{"formula": "Dy11Ni4In9", "sg": "Cmmm, #65", "xc": "r2SCAN", "plasma frequency [eV]": 2.59, "Fermi velocity v_F (rms) [×10⁵ m/s]": 3.49, "ρ_0λ product [×10⁻¹⁶ Ω m²]": 28.3, "ħω_p,min [eV]": 1.70, "maximum plasma frequency [eV]": 3.68, "ρ_0λ along the best axis [×10⁻¹⁶ Ω m²]": 15.0}
{"formula": "Cr4InGeC2", "sg": "P-6m2, #187", "xc": "r2SCAN", "plasma frequency [eV]": 3.24, "Fermi velocity v_F (rms) [×10⁵ m/s]": 3.40, "ρ_0λ product [×10⁻¹⁶ Ω m²]": 17.6, "ħω_p,min [eV]": 1.58, "maximum plasma frequency [eV]": 3.80, "ρ_0λ along the best axis [×10⁻¹⁶ Ω m²]": 12.7}
{"formula": "SrRhAgAs", "sg": "P4/nmm", "xc": "r2SCAN", "plasma frequency [eV]": 4.11, "Fermi velocity v_F (rms) [×10⁵ m/s]": 6.79, "ρ_0λ product [×10⁻¹⁶ Ω m²]": 22.1, "ħω_p,min [eV]": 2.43, "maximum plasma frequency [eV]": 4.73, "ρ_0λ along the best axis [×10⁻¹⁶ Ω m²]": 17.3}
{"formula": "La3O2Se2", "sg": "C2/m, #12", "xc": "r2SCAN", "plasma frequency [eV]": 1.21, "Fermi velocity v_F (rms) [×10⁵ m/s]": 2.17, "ρ_0λ product [×10⁻¹⁶ Ω m²]": 82.6, "ħω_p,min [eV]": 0.52, "maximum plasma frequency [eV]": 1.87, "ρ_0λ along the best axis [×10⁻¹⁶ Ω m²]": 37.6}